PET-OMat-S (machine-learned potential) run on Ca₂LaScCu₂Se₆ (space group Pm, #6), (1,1) superlattice finished: elastic Debye temperature = 236.7 K